Computed values

## amorphous indium gallium zinc oxide with an atomic ratio of In:Ga:Zn = 1:4:1, O atom (bonded to 1 In and 3 Ga; 3.73 Å from the defect) at an O vacancy (charge +2; the missing O was bonded to 3 In and 1 Ga; nearest metals In at 2.4 Å, In at 2.5 Å, In at 2.5 Å, Ga at 2.5 Å and Ga at 3.2 Å)
r²SCAN results
remark: not checked against measurements; a learned potential made the glass; includes a lasting rearrangement of the glass; without the cell's charged background, about 0.2 eV higher per unit of positive charge; with the core hole its sign may differ
ΔEB(O 1s, initial state) with respect to the pristine-film O average: 0.19 eV
O 1s binding energy shift in the initial-state approximation, relative to the same atom without the defect: -0.25 eV